First-principles data

At the HSE06 level, the (100) surface of Ba2CuN2 (I4/mmm) (6.0 Å film) (remark: doubtful: it includes the strain energy of another functional's geometry) shows a surface energy of 0.86 J/m2.

According to PBEsol, the (010) surface of GeO2 (Pna21) (10.8 Å film) has a surface energy of 1.47 J/m2.

At the r²SCAN level, the (10-10) AuLaS$_{2}$ surface (R-3m) (thickness t = 7.7 Å) shows a surface energy of 0.66 J/m2.

According to MACE-MPA-0 (machine-learned potential), the (100) surface of CaRhIrSn2 (P4/nmm) (8.8 Å film) has a surface energy of 0.84 J/m2.

At the r²SCAN+SOC level, the (010) Au$_{6}$PdMg$_{2}$ surface (C2/m) (thickness t = 3.9 Å) (remark: doubtful: it includes the strain energy of another functional's geometry) shows a surface energy of 1.24 J/m2.

According to PBEsol, the (101) CoCu$_{2}$Br$_{4}$ surface (I-42m) (thickness t = 14.8 Å) has a surface energy of 0.12 J/m2.

According to PET-OMAD-S (machine-learned potential), the (001) CuSc$_{2}$Se surface (Cmcm) (thickness t = 11.6 Å) has a surface energy of 1.25 J/m2.

At the r²SCAN level, the (110) IrYGe surface (Pnma) (thickness t = 7.2 Å) shows a surface energy of 1.80 J/m2.

At the r²SCAN+D3(BJ) level, the (100) InCu$_{8}$ surface (I4/mmm) (thickness t = 7.8 Å) shows a surface energy of 2.08 J/m2.

According to PBEsol, the (110) CuAu$_{2}$Ta surface (P4mm) (thickness t = 6.1 Å) has a surface energy of 1.78 J/m2.

At the N12 level, the (010) surface of Rh5Sn (Cmmm) (17.4 Å film) (remark: doubtful: it includes the strain energy of another functional's geometry) shows a surface energy of 2.56 J/m2.

At the r²SCAN level, the (100) surface of TlNbOF4 (C2) (13.9 Å film) shows a surface energy of 0.11 J/m2.

At the optB88-vdW level, the (010) Ti$_{3}$Se$_{4}$ surface (C2/m) (thickness t = 6.9 Å) (remark: doubtful: it includes the strain energy of another functional's geometry) shows a surface energy of 0.95 J/m2.

At the SCAN+rVV10 level, the (100) SnSrS$_{2}$ surface (P2$_{1}$/m) (thickness t = 12.6 Å) (remark: doubtful: it includes the strain energy of another functional's geometry) shows a surface energy of 0.56 J/m2.

At the AM05 level, the (010) InMgBr$_{3}$ surface (Pnma) (thickness t = 3.9 Å) (remark: doubtful: it includes the strain energy of another functional's geometry) shows a surface energy of 0.12 J/m2.

According to MACE-MPA-0 (machine-learned potential), the (100) surface of V9Ir (C2/m) (6.0 Å film) has a surface energy of 3.01 J/m2.

According to BEEF-vdW, the (100) Cu$_{5}$Ag surface (Cmmm) (thickness t = 10.9 Å) (remark: doubtful: it includes the strain energy of another functional's geometry) has a surface energy of 1.17 J/m2.

According to r²SCAN, the (110) GaZn$_{2}$Au surface (P4/mmm) (thickness t = 4.9 Å) has a surface energy of 0.50 J/m2.

According to HISS, the (11-20) Hf$_{3}$C$_{2}$ surface (R-3m) (thickness t = 8.2 Å) (remark: doubtful: it includes the strain energy of another functional's geometry) has a surface energy of 3.09 J/m2.

According to r²SCAN, the (100) Sc$_{2}$La$_{2}$Sb$_{2}$P surface (I4/mmm) (thickness t = 4.8 Å) has a surface energy of 0.80 J/m2.

At the HSEsol level, the (001) trirutile-type nickel tantalate surface (thickness t = 9.0 Å) (remark: doubtful: it includes the strain energy of another functional's geometry) shows a surface energy of 2.51 J/m2.

According to EAM (force field), the (10-10) Fe$_{2}$Mg surface (P6$_{3}$/mmc) (thickness t = 4.1 Å) has a surface energy of 0.91 J/m2.

At the MEAM (force field) level, the (110) Ni$_{4}$CoFe surface (Pmm2) (thickness t = 8.0 Å) shows a surface energy of 1.76 J/m2.

According to HSE06, the (010) surface of CaBi2O4 (Fdd2) (6.0 Å film) (remark: doubtful: it includes the strain energy of another functional's geometry) has a surface energy of 0.39 J/m2.

According to PBEsol, the (010) surface of Au3GaSn (P21/m) (8.4 Å film) has a surface energy of 0.82 J/m2.

At the MS-PBEl level, the (010) Ag$_{2}$FeLa$_{5}$ surface (Pbam) (thickness t = 6.1 Å) (remark: doubtful: it includes the strain energy of another functional's geometry) shows a surface energy of 0.68 J/m2.

At the HSE06 level, the (101) CuAuPd$_{4}$ surface (P4/mmm) (thickness t = 10.7 Å) (remark: doubtful: it includes the strain energy of another functional's geometry) shows a surface energy of 1.44 J/m2.

At the HISS level, the (110) Zn$_{3}$Ca$_{2}$Ge surface (Pmc2$_{1}$) (thickness t = 11.4 Å) (remark: doubtful: it includes the strain energy of another functional's geometry) shows a surface energy of 1.14 J/m2.

At the HSE06 level, the (010) Sn$_{2}$InAu$_{4}$ surface (Pbam) (thickness t = 10.4 Å) (remark: doubtful: it includes the strain energy of another functional's geometry) shows a surface energy of 0.57 J/m2.

At the PBEsol level, the (001) AuCsSe$_{2}$S surface (C2/c) (thickness t = 14.1 Å) shows a surface energy of 0.12 J/m2.

At the OFR2 level, the (100) Al$_{2}$V$_{5}$ surface (C2/m) (thickness t = 13.7 Å) (remark: doubtful: it includes the strain energy of another functional's geometry) shows a surface energy of 2.57 J/m2.

At the PET-OMAD-S (machine-learned potential) level, the (100) RhY$_{3}$ surface (Pnma) (thickness t = 10.6 Å) shows a surface energy of 1.17 J/m2.